formula, symmetry, system, method, remark, result
cubic SnTe2(001) slab, "Pa-3, #205", 11.2-Å-thick slab, DFT-LDA, -, "near-Fermi-level density of states (DOS, window half-width ≈ 0.2 eV) 0.358 states/eV per atom"
PtSn4, Ccce, "(001) surface, 6.4 Å film", GGA-PBEsol, -, "near-Fermi-level density of states (DOS, window half-width ≈ 0.2 eV) 0.495 states/eV per atom"
trigonal TaMoN2(10-10) slab, "P-3m1, #164", 5.0-Å-thick slab, GGA-PBEsol, doubtful, "near-Fermi-level density of states (DOS, window half-width ≈ 0.2 eV) 0.407 states/eV per atom"
CoPdNi, P3m1, "(11-20) surface, 3.9 Å film", GGA-PBEsol, -, "near-Fermi-level density of states (DOS, window half-width ≈ 0.2 eV) 1.394 states/eV per atom; spin polarisation of the electronic states near the Fermi level -73.85 %; maximum local spin moment 2.009 μB"
CoCuAl, F-43m, "(110) surface, 5.8 Å film", GGA-PBEsol, doubtful, "near-Fermi-level density of states (DOS, window half-width ≈ 0.2 eV) 0.913 states/eV per atom; spin polarisation of the electronic states near the Fermi level -51.14 %; maximum local spin moment 1.306 μB"
RuCoAl2, P21, -, GGA-PBE, -, "near-Fermi-level density of states (DOS, window half-width ≈ 0.2 eV) 0.756 states/eV per atom"
L11 NiCu, -, -, GGA-PBEsol, doubtful, "near-Fermi-level density of states (DOS, window half-width ≈ 0.2 eV) 0.837 states/eV per atom; spin polarisation of the electronic states near the Fermi level -21.68 %"
WGeSi, I4mm, "(100) surface, 8.1 Å film", GGA-PBE, -, "near-Fermi-level density of states (DOS, window half-width ≈ 0.2 eV) 0.544 states/eV per atom"